cuprite (Cu2O), (311) facet, slab thickness = 6.4 Å by DFT (r2SCAN) -> EA 4.04 eV [experimental value: Cu2O (cuprite, Pn-3m): electron affinity = 3.1 eV (300 K, approximate value)]
monoclinic Al2 Te3 (Cc, monoclinic), (010) facet, slab thickness = 19.0 Å by sX-LDA -> EA 4.14 eV
monoclinic Hf2 Se8 Ti1 Zr1 (P2/m, monoclinic), nanosheet, thickness of 2 layers by DFT (r2SCAN) -> EA 5.35 eV
tetragonal Cd1 Hg1 S2 (P-4m2, tetragonal), (100) facet, slab thickness = 14.5 Å by hybrid DFT (HSE06) -> EA 4.65 eV
rhombohedral O3 Sr1 Ti1 (R-3, rhombohedral), (10-11) facet, slab thickness = 8.9 Å by DFT (r2SCAN) -> EA 0.74 eV [experimental value: O3 Sr1 Ti1 (Pm-3m): electron affinity = 3.9 eV]
Se6 Te1 Ti2, vanadium on the Te site in a sheet, site fraction 1/5 by DFT (r2SCAN) -> EA 5.55 eV
trigonal Cs2 H6 Mn1 Na1 (P-3m1, trigonal), (11-20) facet, slab thickness = 6.2 Å by hybrid DFT (HSE06) -> EA 1.26 eV
rhombohedral Au1 Ga1 S2 (R-3m, rhombohedral), (11-20) facet, slab thickness = 7.2 Å by optB86b-vdW -> EA 4.27 eV
orthorhombic B1 Se1 (Fmm2, orthorhombic), nanosheet, thickness of 3 layers by revTPSS -> EA 3.09 eV
hexagonal As1 Bi1 Na6 (P-6m2, hexagonal), (11-20) facet, slab thickness = 5.2 Å by optPBE-vdW -> EA 2.84 eV
Ca3STe2 (P63/mmc), (10-10) surface, 7.3 Å film by hybrid DFT (HSE06) (remark: doubtful: the cells may differ in a second way, such as a distortion that only some of them made, so their differences needn't come from the stated change) -> EA 3.11 eV
orthorhombic Cs1 I5 Rb4 (Immm, orthorhombic), (001) facet, slab thickness = 13.0 Å by DFT (r2SCAN) -> EA 1.31 eV
Mg2 Mn1 S6 Sc2, (110) thin film, roughly 10 angstroms thick, using the ordered phase's crystallographic axes, outermost sulfur atoms replaced by oxygen by DFT (r2SCAN) -> EA 2.65 eV
monoclinic Cu2SiS3 (Cc), (010) surface, 11.0 Å film by HSEsol -> EA 4.54 eV
orthorhombic Cs1 Pd1 Rb1 Se2 (Imm2, orthorhombic), (010) facet, slab thickness = 15.2 Å by DFT (r2SCAN) -> EA 3.36 eV
Fr3Bi (Fm-3m), (110) surface, 13.3 Å film by hybrid DFT (HSE06) (remark: doubtful: this k-mesh is coarse for a metal) -> EA 2.14 eV
trigonal Ag1 Cd1 Na1 Se2 (P3m1, trigonal), (11-20) facet, slab thickness = 6.5 Å by DFT (PBEsol) -> EA 3.75 eV
YInSe3 (P21/m), (010) surface, 4.1 Å film by DFT (r2SCAN) -> EA 3.95 eV
trigonal Cs1 Sb2 Tl1 Zn2 (P-3m1, trigonal), (11-20) facet, slab thickness = 11.3 Å by hybrid DFT (HSE06) -> EA 2.85 eV
monoclinic Ag2 Ca3 F8 (P2/m, monoclinic), (100) facet, slab thickness = 13.3 Å by DFT (r2SCAN) -> EA 3.40 eV
monoclinic Cd3 Cl2 O2 (P21/c, monoclinic), (001) facet, slab thickness = 6.0 Å by DFT (r2SCAN) -> EA 4.67 eV
orthorhombic Bi3 In1 Te6 (Cmc21, orthorhombic), (110) facet, slab thickness = 9.6 Å by hybrid DFT (HSE06) -> EA 4.36 eV
InGaBP3 (Cm), (010) surface, 9.1 Å film by DFT (PBEsol) -> EA 4.33 eV
tetragonal Al2 As1 P1 (I-42d, tetragonal), (110) facet, slab thickness = 9.8 Å by r²SCAN+D3(BJ)-ATM -> EA 4.54 eV
monoclinic Hg3 S1 Se2 (Cc, monoclinic), (010) facet, slab thickness = 19.3 Å by DFT (r2SCAN) -> EA 5.28 eV
Cu1 In1 S2, (010) thin film, roughly 8 angstroms thick, using the ordered phase's crystallographic axes, outermost sulfur atoms replaced by tellurium by BLYP -> EA 3.96 eV
tetragonal Ag1 Cl2 Cs1 (P4/nmm, tetragonal), (001) facet, slab thickness = 9.7 Å by DFT (PBEsol) -> EA 2.82 eV
SnPtS2Se2 (Cm), sheet, 2 layers by TASK (remark: doubtful) -> EA 4.32 eV
trigonal Ba2 H3 I1 (P-3m1, trigonal), (11-20) facet, slab thickness = 6.7 Å by WC -> EA 1.34 eV
trigonal Cu1 La1 S2 (P3m1, trigonal), (11-20) facet, slab thickness = 6.1 Å by HSE12 -> EA 2.29 eV
CsLiSeO4 (F-43m), (110) surface, 8.6 Å film by DFT (PBEsol) -> EA 3.06 eV
Cl2 N2 S3, Br_S center (site 3 of 3) in a sheet, site fraction 1/15 by SCAN+rVV10 (remark: doubtful) -> EA 5.03 eV